Computed values

amorphous silicon oxycarbide with 9% C and no H (modelled as Si42C10O64), reaction Si-C + HCl → Si-Cl + H-C of one molecule with one Si-C bond, at one 1.89 Å bond picked as typical, with the attacked Si bonded to 3 O and 1 C, and the leaving C to 4 Si at angles of 107°, 114° and 117° to the bond, with the molecule beside it, before it reacts by r2SCAN+rVV10 (remark: the glass is a bond-switching model) => distance from the attacked Si to the leaving C 1.90 Å, distance from the attacked Si to the molecule's Cl 3.00 Å, distance from the molecule's Cl to the transferred H 1.32 Å, distance from the leaving C to the transferred H 3.79 Å